Simulation summary

hydroxylated α-Al2O3(0001), with 15.3 bridging OH per nm², C atom (in a molecule with no bond to the surface; bonded to 3 H and C) of intact adsorbed EtCOOH, coverage 0.73 per nm² by PBEsol ΔSCF on r2SCAN+rVV10 geometries -> C 1s core ionization energy (relative to the vacuum level of the surface with no adsorbate, calibrated using one experimental peak) 290.05 eV
diamond-cubic Ge, C–N complex (C$_{\mathrm{Ge}}$–N$_{\mathrm{Ge}}$), at the measured lattice, charge -2, spin 1/2, about C1 symmetry, nucleus: Ge with 4 Ge at 2.45 to 2.53 Å, 2.53 Å from the atom with the most spin by PBEsol on HSE06 geometries (remark: probably depends on the cell's size) -> net spin within the atom's Voronoi cell 0.053 electrons
a rearranged form of hydroxylated tetragonal SrTiO3(001), SrO-ended, with OH that bridge two Sr and lattice OH, after adsorbing 1.7 HCl per nm², 1.21 nm² cell by r2SCAN+rVV10 (remark: a rebuilt layer, which a real surface needn't reach) -> shift of the vacuum level from the unmodified surface, relative to the potential deep in the slab 0.98 eV
amorphous InZnO_x (In/Zn = 1/1), In atom (with a share of the trapped electrons; neighbours O at 2.15, 2.26, 2.28 and 2.31 Å; nearest metal Zn at 2.63 Å; 3.48 Å from the defect) at interstitial H (charge -1; as a hydroxyl; nearest metals Zn at 2.5 Å, Zn at 2.5 Å, In at 2.6 Å, In at 2.9 Å and In at 3.1 Å) by LAK on r2SCAN geometries (remark: such values missed their lab check, which had only other elements; a learned potential made the glass; it may ionize in a larger cell; metals trap two of the electrons, and in HSE06 such forms are almost never as stable as charge +1; includes a lasting rearrangement of the glass) -> ¹¹⁵In NQCC (C_Q) -248 MHz, quadrupolar asymmetry 0.22
amorphous In-Ga-Zn-O (In:Ga:Zn = 1:3:6), O atom (bonded to 1 Ga and 3 Zn; 2.64 Å from the defect) at an O vacancy holding two H (charge +2; as one H on metal and a hydroxyl; the missing O was bonded to 1 Ga and 3 Zn; nearest metals Ga at 1.6 Å, Zn at 2.1 Å, Zn at 2.1 Å, Zn at 2.6 Å and In at 3.4 Å) by LAK on r2SCAN geometries (remark: such values missed their lab check; a learned potential made the glass; the sign means little, as η is near 1) -> C_Q(¹⁷O) 2.68 MHz
(101)-oriented alpha-cristobalite SiO$_{2}$ with a silanol number of 4.9 OH/nm2 (all single silanols), reaction Y-O-H* + SiMe3(NMe2) → Y-O-SiMe3* + HNMe2 (next cycle's ligand exchange; following O-H* + YCp3 → O-Y(C5H5)2* + CpH and then O-Y(C5H5)2* + H2O → O-Y(C5H5)(OH)* + CpH and then O-Y(C5H5)(OH)* + H2O → O-Y(OH)2* + CpH; the grafted Y is bonded to three O and one OH of the surface), 1.63 nm² cell by r2SCAN+rVV10 (remark: a surface group had already gained or lost an atom, unlike in the equation; the reference surface relaxed to a lower form; the starting fragment isn't quite the equation's) -> E$_{HOMO}$ − E$_{vac}$ of the slab before the reaction step -6.70 eV, slab ε$_{LUMO}$ referenced to the vacuum level (before reaction) -1.49 eV, post-reaction HOMO level of the slab relative to E$_{vac}$ (any gaseous by-product removed) -6.65 eV, energy of the slab's lowest unoccupied state relative to the vacuum level after reaction and removal of any gas-phase product -1.36 eV
an In dangling bond (backed by two P and one O) near the interface of Al2O3 on In-terminated InP(001), 0.4 Å into the InP from interface 2, the lower cation-terminated (001) face of InP against Al2O3, total charge 0, reaction: In-H + H′2 → In-H′ + HH′ by HSE06 + transition-state theory with a kT/h prefactor (remark: one path at one site in one model; not checked against measurements) -> log10 of the forward rate constant (s⁻¹) from the ZPE-corrected barrier at 125 °C 4.4, log10 of the forward rate constant (s⁻¹) from the ZPE-corrected barrier at 400 °C 8.1
ordered AlSb$_{0.75}$As$_{0.25}$ (No. 215), Sc replacing Al (Sc$_{\mathrm{Al}}$), an ordered alloy by r2SCAN+rVV10 with HSE06 band edges -> only stable charge state 0.00 e
hydrogen interstitial (H_i) in a-Al-Sn-Zn-O with Al:Sn:Zn = 1:2:4, charge -1, with H bonded to Zn at 1.63 Å, Zn at 1.78 Å, and 2.33 Å from the nearest O by r²SCAN (remark: a learned potential made the glass; this method's wavenumbers just missed their lab check) -> wavenumber of the stiffest harmonic H mode 1579 cm-1, H Bader charge -0.43 e
reaction Rh(acac)(cod)* → Rh(cyclo[CH2CH2CHCHCH2CHCHCH])(acac)* + H* on Rh(211) precovered with 11.2 B per nm², 1.78 nm² cell, acac: acetylacetonate, cod: 1,5-cyclooctadiene by harmonic transition-state theory on optB88-vdW//rev-vdW-DF2 (remark: the same calculation in rev-vdW-DF2 missed its lab check on clean surfaces' barriers; the barrier may be far too high, as the path may not begin at the reactant's lowest pose; may be too fast, as any rise to the separated fragments isn't counted) -> log10 of the reactive sticking coefficient at 300 °C 0.0
monoclinic ZrO$_{2}$ (No. 14), Hf–Ta complex (Hf$_{\mathrm{Zr}}$–Ta$_{\mathrm{Zr}}$), charge 0, spin 1/2, about C1 symmetry, nucleus: O with 1 Ta at 2.04 Å and 2 Zr at 2.05 to 2.18 Å, 2.04 Å from the atom with the most spin by r2SCAN on HSE06 geometries (remark: in a test radical the isotropic part was over 25% off the all-electron value) -> isotropic ¹⁷O hyperfine constant A$_{iso}$ 0.66 MHz, ¹⁷O anisotropic HFCC A$_{aniso}$ (A∥ = A$_{iso}$ + 2A_aniso) -2.03 MHz
a 4-atom Al cluster on hydroxylated monoclinic HfO2(-111), with 2.3 terminal OH and 2.3 bridging OH per nm², lowest form found, unreacted with the surface by PBEsol (remark: the same calculation in r2SCAN+rVV10 missed its lab check; rests on an intact structure that is metastable against reacting with the surface) -> binding energy of one atom to the rest of the adsorbed cluster, relative to an isolated adatom (positive if bound) 0.91 eV, fragmentation energy into adsorbed clusters of 2 and 2 atoms 1.38 eV
NiGe (Pnma), cleavage on the (001) plane, MnP-type structure, axes b < a < c, cut between atomic planes 1.00 Å apart, with Ge outermost on both sides by r2SCAN+rVV10 on r2SCAN geometries (remark: not checked against measurements) -> ideal work of separation to form two surfaces relaxed with (1×1) periodicity 3.71 J/m^2, ideal work of separation W$_{sep}$ to create two unrelaxed surfaces 3.95 J/m^2, σ$_{max}$ of the rigid traction–separation curve (estimated at the r²SCAN peak position) 24.4 GPa
CH3C(C)NC adsorbed on Al/Co-terminated CoAl(110) precovered with 3.3 AlCl per nm², 0.91 nm² cell by rev-vdW-DF2 (remark: this method missed its lab check on clean surfaces) -> ΔE$_{form}$ with CH$_{4}$, NH$_{3}$ and H$_{2}$ gases as the energy reference 4.42 eV
reaction SiH3CH3* → SiH2CH3* + H* on Si-terminated IrSi(011) (axes b < a < c) precovered with 8.9 CH3 per nm², 1.57 nm² cell by r2SCAN+rVV10//rev-vdW-DF2 (remark: the same calculation in rev-vdW-DF2 missed its lab check on clean surfaces' barriers; the layer rearranges into a lower form than its reference; the layer has a lower arrangement that the search missed; counts from the reactant's rearranged layer; the top may be too high, as its layer is in a higher form than the reactant's) -> barrier height from the adsorbed reactant to the transition state 1.99 eV
amorphous In-Ga-Zn-O (In:Ga:Zn = 1:4:1), Ga atom (bonded to 4 O; 3.65 Å from the defect) at an O vacancy (charge 0; the missing O was bonded to 3 Ga and 1 Zn; nearest metals Ga at 1.4 Å, Ga at 1.8 Å, Ga at 2.4 Å, Zn at 2.5 Å and Ga at 3.7 Å) by r²SCAN (remark: not checked against measurements; a learned potential made the glass; with the core hole its sign may differ) -> Ga 1s binding energy shift in the initial-state approximation, relative to the Ga mean in the pristine film -0.59 eV, initial-state Ga 1s core-level shift (CLS) from the same atom's binding energy in the pristine structure -0.08 eV
gas-phase dissociative electron attachment e⁻ + Ir(iPr-amd)(C2H4) → Ir(C2H4)⁻ + iPr-amd, iPr-amd: N,N'-diisopropylacetamidinato by ωB97M-V//ωB97X-D3(BJ) (remark: not checked against measurements; a ground state's spin is unsure; spin-contaminated) -> 0 K thermochemical threshold energy 3.25 eV
otherwise H-covered Si(001)-2×1, band of the Ge-Si stretch of SiH3 bonded to Ge (mixed with the motion of the slab's own bonds; one mode per cell) at the reacting site after the step SiH3CH3(g) → SiH3* + CH3* (at the two atoms of one dimer (bare Si and bare Ge)), 2.4 nm² cell by rev-vdW-DF2 (remark: the product may have lower forms; less sure, as it couples to atoms that were held) -> band position (harmonic approximation) 344 cm-1
non-crystalline TiO$_{2}$, reaction Ti-O + HBr → Ti-Br + H-O of one molecule with one Ti-O bond, at one 2.08 Å bond picked for a low transition state and for a low product, with the attacked Ti bonded to 5 O, and the leaving O to 2 Ti at an angle of 143° to the bond, in the product by r2SCAN+rVV10 (remark: a learned potential made the glass; other bonds change too; the molecule falls apart with no barrier; the attacked bond doesn't fully break) -> net Bader charge of the titanium atom under attack 2.29 e, leaving O Bader charge -1.25 e, q$_{Bader}$(Br of the molecule) -0.59 e, partial charge (Bader) on the transferred H 0.66 e
amorphous GaZnO_x (Ga/Zn = 2/1), O atom (bonded to 2 Ga and 1 Zn; 3.66 Å from the defect) at interstitial H (charge -1; as a hydroxyl; nearest metals Ga at 2.4 Å, Zn at 2.5 Å, Zn at 2.6 Å, Zn at 2.6 Å and Ga at 2.7 Å) by LAK on r2SCAN geometries (remark: such values missed their lab check; a learned potential made the glass; metals trap two of the electrons; includes a lasting rearrangement of the glass) -> C_Q(¹⁷O) 4.91 MHz
BHOC(CF$_{3}$)(CHC(CF$_{3}$)(O))* → BOC(CF$_{3}$)(CHC(CF$_{3}$)(O))* + H* on Ir(100) by rev-vdW-DF2 (remark: this method missed its lab check; the saddle is mainly another motion than the bond's breaking) -> barrier height from the adsorbed reactant to the transition state 0.13 eV
the aqueous cleavage of the Ga-N bond of Ga(OH)2(H2O)-NH2 (a cluster model of GaN) by acid hydrolysis with H3O⁺, 3 further explicit waters, etchant at 1 mol/L, hydrolysis by ωB97M-V/SMD//B3LYP-D4 (remark: this method missed its lab check; includes the metal's uptake of water; the metal may hold too few waters) -> Gibbs free energy of the reactant complex relative to the separated reactants at 25 °C -9.7 kJ mol⁻¹
beta-Si3N4 (P63/m), B on Si's site next to a vacancy of N, on the N site with 3 Si neighbours at a mean 1.73 Å, net spin 1 μB at charge +1 and 0 μB at charge 0 by r²SCAN (remark: one charge is never the lowest (negative U)) -> offset ΔQ of the potential energy curve minima for charge states +1 and 0 2.75 amu^½ Å, largest shift in atomic position between the relaxed +1 and 0 charge states 0.34 angstrom
orthorhombic Sb$_{2}$Se$_{3}$ (No. 62), C interstitial (C$_{\mathrm{i}}$) by HSE06 (remark: a lower state may be missing; this method missed its lab check) -> upper limit of the stable charge-state range 4 e, lowest stable defect charge state -2 e
Mo at the Cu(111)/3C-SiC(111) coincidence interface with Si-terminated SiC, one solute atom per 0.72 nm², matched at 13:9 surface cells, rotated by 13.9°, SiC strained by -1.4% and -1.4% by PBEsol (remark: not checked against measurements; an idealized interface, with no sites tried inside the SiC) -> segregation energy at the preferred site with respect to the substitutional position in bulk Cu (negative = exothermic) -1.26 eV
gaseous Mo(NtBu)2Br2, name: dibromobis(tert-butylimido)molybdenum by G0W0@ωB97X-D3(BJ)//ωB97X-D3(BJ) (remark: not checked against measurements) -> E$_{B}$ of occupied level 1 (numbered from the HOMO, degenerate levels grouped) 9.1 eV, E$_{B}$ of occupied level 2 (numbered from the HOMO, degenerate levels grouped) 9.4 eV, E$_{B}$ of occupied level 3 (numbered from the HOMO, degenerate levels grouped) 9.6 eV, E$_{B}$ of occupied level 4 (numbered from the HOMO, degenerate levels grouped) 10.4 eV, E$_{B}$ of occupied level 5 (numbered from the HOMO, degenerate levels grouped) 10.7 eV, E$_{B}$ of occupied level 6 (numbered from the HOMO, degenerate levels grouped) 11.4 eV
a Ge dangling bond (backed by two Ge and one Si) near the interface of SiO2 on relaxed Si0.25Ge0.75(001), 0.5 Å into the Si0.25Ge0.75 from interface 2, total charge 0, reaction: Ge• + HCl → Ge-Cl + H by HISS (remark: one path at one site in one model; the released atom ends up bonded, not free; an end point may not be fully relaxed; more than one step, with one saddle converged; the path dips below its start; the reactants have a lower arrangement; not checked against measurements) -> E$_{a}$,fwd 0.44 eV
β-Ga$_{2}$O$_{3}$ (No. 12), S replacing O (S$_{\mathrm{O}}$), on the O site with 3 Ga neighbours at a mean 1.91 Å, net spin 1 μB at charge +3 and 0 μB at charge +2 by HSE06 (remark: one charge is never the lowest (negative U); the host also self-traps holes; such energies were too low in their lab check) -> optical ionization energy (vertical) for hole detrapping from charge +3 1.76 eV
the gas-phase oxidative addition MoBr4 + HI → MoHBr4I by ωB97X-D3(BJ) (remark: a species has a lower, rearranged form) -> interatomic distance of the former I–H bond in the product 2.47 angstrom, Mayer's bond order for the ruptured iodine-hydrogen bond in the reaction product 0.00, length of the newly formed Mo–I bond in the product 2.53 angstrom, Mayer's bond order for the new molybdenum-iodine bond in the reaction product 1.42, length of the newly formed Mo–H bond in the product 1.61 angstrom, Mayer's bond order for the new molybdenum-hydrogen bond in the reaction product 0.80
Mo1 Si2 (No. 139), vanadium replacing Mo, rich limits set by the pure elements or spontaneous vacancies, ignoring other compounds by RPBE on r2SCAN geometries (remark: not checked against measurements; may not be converged with the cell's size) -> heat of solution of bulk vanadium at the Mo-rich limit 0.15 eV, heat of solution of bulk vanadium at the Si-rich limit -1.23 eV
amorphous In-Ga-Zn-O (In:Ga:Zn = 3:2:1), In atom (bonded to 4 O at 2.00 to 2.17 Å), defect-free, quenched sample 8 by LAK on r2SCAN geometries (remark: such values missed their lab check, which had only other elements; a learned potential made the glass) -> ¹¹⁵In NQCC (C_Q) -432 MHz
C1 Si1 (No. 186), W_Si at the C core of the vacancy-type Frank partial, 4H polytype, Burgers vector 1/4[0001], line along ⟨11-20⟩, fault plane (0001), lowest core structure found, one defect per 12.3 Å of line by dielectric-dependent r2SCAN hybrid on r2SCAN geometries (remark: the same calculation in r2SCAN missed its lab check in Si) -> segregation energy from the bulk (charge state +1) to the dislocation core (charge state 0), Fermi level at mid-gap, sign chosen so that positive means attraction 2.47 eV